Task: estimate the r2SCAN+rVV10 result for L12 HfIr3(111) on a hexagonal LaZn5(0001) substrate.
Answer: work of separation 4.00 J/m², shortest distance across 2.55 Å and contact potential 0.28 eV

Task: estimate the r2SCAN+rVV10 result for the titanium aluminide (101)/γ-LiAlO2-structured lithium aluminate (100) interface.
Answer: spacing 2.09 Å

Q: What does r2SCAN with HSE06 band edges give for a nickel arsenide/c-BN(001) Schottky junction (remark: this method failed its lab check)?
A: The electron barrier is 3.24 eV and the hole barrier is 2.54 eV.

Q: What does r2SCAN give for a pentamolybdenum trisilicide/O-terminated diamond(100) Schottky junction?
A: The interface energy is -1.60 J/m².

Q: What does r2SCAN+rVV10 with dielectric-dependent hybrid r2SCAN band edges give for a zinc-blende beryllium telluride (100)/cubic gallium arsenide (100) heterostructure, fit 2?
A: The valence offset (film less substrate) is -0.05 eV.

Q: What does r2SCAN+rVV10 with HSE06 band edges give for MoS2 on Mo0.75W0.25Se2 (remark: this method failed a lab check: barrier for holes)?
A: The hole barrier from the lower sheet into the upper is 0.705 eV.

Task: estimate the r2SCAN+rVV10 result for CaFe2O4-type strontium yttrium oxide (101) on a monoclinic Zn3Mo2O9(001) substrate.
Answer: work of separation 1.41 J/m², shortest distance across 1.89 Å and interface dipole -1.21 eV

Q: What does r2SCAN+rVV10 with HSE06 band edges give for P63/mmc RhTe(10-10) on Pbam PbZrO3(001) (remark: this method failed a lab check: a barrier's change between two metals on one substrate)?
A: The electron barrier is 2.28 eV and the hole barrier is 1.25 eV.

Q: What does r2SCAN+rVV10 give for MAX-phase Ti2AlN(0001) on a cubic indium phosphide (110) substrate?
A: The shortest distance across is 2.34 Å and the interface dipole is 0.62 eV.

Q: What does r2SCAN+rVV10 give for rock-salt holmium monosulfide (100) on a rock-salt lithium iodide (100) substrate (remark: this method failed a lab check: work of separation)?
A: The work of separation is 0.34 J/m².

Task: estimate the r2SCAN result for TiRu on Ge(111).
Answer: interface energy 1.13 J/m²

Q: What does r2SCAN+rVV10 with HSE06 band edges give for P3121 GeO2(10-10) on Imma MgB7(011)?
A: The valence offset (film less substrate) is -3.50 eV and the conduction offset (film less substrate) is -0.22 eV.

Task: estimate the r2SCAN+rVV10 result for Cmcm Zr3AlN(001) on P-62m CaP(10-10).
Answer: shortest distance across 2.40 Å and interface dipole 1.45 eV

Task: estimate the r2SCAN with HSE06 band edges result for a Mo3Ga/silicon(110) Schottky junction (remark: this method failed its lab check).
Answer: electron barrier 0.42 eV and hole barrier 0.70 eV

Q: What does r2SCAN with HSE06 band edges give for an Au3Cu/6H-SiC(0001) Schottky junction (remark: this method failed its lab check)?
A: The electron barrier is 1.37 eV and the hole barrier is 1.54 eV.

Q: What does r2SCAN give for Nb3Ir on 4H-SiC(000-1)?
A: The interface energy is 1.66 J/m².